{"compound": "amorphous Al2O3 with 7.2 OH per nm²", "system": "surface Al atom (bonded to 4 O, and to N of the adsorbate; 1.7 Å below the adsorbate-free surface's top heavy atom) beside intact adsorbed SiMe3(NMe2), coverage 0.90 per nm²", "method": "HSE06 ΔSCF on r²SCAN+rVV10 geometries", "remark": "its lab check passed, but had no case like this; one small patch, and a learned potential made the glass; the surface is metastable, as it has a lower form; its calibration, in a metal, may not carry over", "core-level Al 2p3/2 binding energy (from the vacuum level of the adsorbate-free surface, calibrated to one measured line) [eV]": 79.89}